First-principles data

Crystal & Space group & Theory & Hyperbolic bandwidth [eV] & C* & L* value & Redness (a*) & b* value & Minimum plasma frequency over polarization directions [eV] \\
\hline
rhombohedral Au5 Cd1 & R32, No. 155 & r2SCAN & 0.00 & 22 & 91 & 1 & 22 & 7.98 \\
hexagonal Ca1 Pt2 & P63/mmc, No. 194 & r2SCAN & 0.00 & 5 & 78 & 3 & 4 & 2.57 \\